First-principles data

According to LAK on r²SCAN geometries, an O atom (bonded to 2 In and 2 Zn; 2.53 Å from the defect) at an O vacancy holding two H (charge +2; as one H on metal and a hydroxyl; the missing O was bonded to 2 In and 1 Ga; nearest metals Ga at 1.7 Å, In at 2.0 Å, In at 2.4 Å, Ga at 3.3 Å and Zn at 3.8 Å) in low-density amorphous InGaZnO₄ (4.75 g/cm³) (remark: such values missed their lab check; a learned potential made the glass) has a quadrupole coupling C_Q of ¹⁷O of 3.40 MHz.